Calculated properties

Calculations on LiYW2O8 (space group C2/c) with HSE yield a V/N of 16 A^3/atom.